Within GGA-PBEsol, Ag2AlGaS4 (I-4) is found to have a formation energy of -0.6 eV per atom.